Within DFT-r2SCAN, a (110) slab of NbRu$_{2}$Ti [Fm$\bar{3}$m] is found to have a work function of 4.46 eV.

A (30$\bar{3}$1) slab of CaPd$_{5}$ [P6/mmm] was studied in DFT-r2SCAN, where its work function equals 4.29 eV.

A (021) slab of Al$_{2}$CoHf [Cmcm] (no spin) was studied in DFT-r2SCAN, where its work function equals 4.06 eV.

Within DFT-r2SCAN, a (0001) slab of BeNi$_{2}$Si$_{2}$ [P$\bar{3}$m1] (no spin) is found to have a work function of 4.80 eV.

Within r2SCAN+rVV10, a (01$\bar{1}$5) slab of Ba$_{4}$O$_{3}$ [R$\bar{3}$m] is found to have a work function of 2.62 eV.

Within DFT-r2SCAN, a (10$\bar{1}$2) slab of B$_{2}$C$_{4}$W$_{5}$ [P6$_{3}$/mmc] is found to have a work function of 4.81 eV.

The (101) surface of PtSi2 [Pnnm] was studied in DFT-r2SCAN, where its work function equals 4.70 eV.

A (01$\bar{1}$5) slab of CaHf$_{2}$LuN$_{4}$ [R$\bar{3}$m] was studied in DFT-r2SCAN, where its work function equals 2.13 eV.

A (111) slab of Li$_{3}$Mn$_{3}$Sn$_{2}$ [Cmmm] was studied in DFT-r2SCAN, where its work function equals 3.73 eV.

Within r2SCAN+rVV10, the (100) surface of Li3GaGe2 [Cmcm] is found to have a work function of 3.29 eV.

Within DFT-r2SCAN, a (111) slab of Co$_{2}$Fe$_{6}$Mn [C2/m] is found to have a work function of 4.02 eV.

Within DFT-r2SCAN, the (211) surface of Ca7YPd8 [Pm-3m] is found to have a work function of 2.87 eV.

A (112) slab of Cu$_{2}$Si$_{2}$Sr [I4/mmm] was studied in DFT-r2SCAN, where its work function equals 3.86 eV.

Within DFT-r2SCAN, a (110) slab of S$_{2}$V [I$\bar{4}$m2] is found to have a work function of 5.69 eV.

Within DFT-r2SCAN, a (301) slab of Ga$_{4}$InMg$_{2}$ [I4/mmm] is found to have a work function of 4.04 eV.

A (210) slab of OPt [P4$_{2}$/mmc] was studied in DFT-r2SCAN, where its work function equals 5.80 eV.

A (010) slab of Ca$_{3}$IrN$_{3}$ [Cmcm] was studied in DFT-r2SCAN, where its work function equals 3.04 eV.

Within r2SCAN+rVV10, a (102) slab of CdIn [P4/nmm] is found to have a work function of 4.01 eV.

Within DFT (LDA), a (110) slab of orthorhombic CMo$_{2}$ is found to have a work function of 4.12 eV. As measured, CMo2 (phase not stated) has a work function of 4.74 eV.

A (101) slab of ErNiSi$_{2}$Zn [P4/nmm] (no spin) was studied in DFT-r2SCAN, where its work function equals 3.50 eV.

A (311) slab of Co$_{2}$FeSc [Fm$\bar{3}$m] was studied in DFT-r2SCAN, where its work function equals 3.38 eV.

Within DFT-r2SCAN, a (013) slab of Au$_{3}$Hg [Pmma] is found to have a work function of 4.90 eV.

A (100) slab of Mo$_{4}$VW$_{4}$ [Fmmm] was studied in DFT-r2SCAN, where its work function equals 4.67 eV.

Within DFT-r2SCAN, the (114) surface of TaB [I41/amd] is found to have a work function of 3.88 eV. In the lab, TaB (Cmcm) shows a work function of 2.89 eV.